Simulation summary

HSE06 run on monoclinic Cu2ZnGeTe3S in Cm finished: ΔH_f = -0.35 eV per atom
r²SCAN run on cubic Fe7Co in Im-3m, (411)-oriented surface finished: surface energy γ = 2.67 J m⁻²